Simulation summary

Compound; Symmetry; Theory; Net moment [μB/atom]
Ca8Nb7O19(AsO7)(O2)3; P1; r2SCAN; 0.00
Zn12W11O44(SO4); C2; r2SCANh; 0.00
Ca15Cu16MnO32; I4/mmm; r2SCAN+U; 0.14
Cu2HgSiSe2S2; C2; r2SCAN; 0.00